{"formula": "orthorhombic LuSBr", "sg": "Pmmn, no. 59", "xc": "r2SCAN+D4", "formation energy [eV per atom]": -2.24}
{"formula": "tetragonal sodium tungsten oxide (NaW2O6)", "sg": "P4/m, no. 83", "xc": "r2SCAN", "formation energy [eV per atom]": -2.32}
{"formula": "triclinic rubidium indium aluminum fluoride (Rb2InAlF6)", "sg": "P-1, no. 2", "xc": "r2SCAN+rVV10", "formation energy [eV per atom]": -3.17}
{"formula": "Rh3Sn", "sg": "I4/mmm", "xc": "r2SCAN", "formation energy [eV per atom]": -0.27}
{"formula": "cubic Hg3O2Cl2", "sg": "I2_13, no. 199", "xc": "r2SCAN", "formation energy [eV per atom]": -0.50}
{"formula": "RbHTe", "sg": "R3m", "xc": "r2SCAN+rVV10", "formation energy [eV per atom]": -0.64}
{"formula": "cubic barium iridium arsenide (BaIrAs)", "sg": "P2_13, no. 198", "xc": "r2SCAN", "formation energy [eV per atom]": -0.92}
{"formula": "orthorhombic cesium thorium telluride (CsTh2Te6)", "sg": "Amm2, no. 38", "xc": "r2SCAN+rVV10", "formation energy [eV per atom]": -1.31}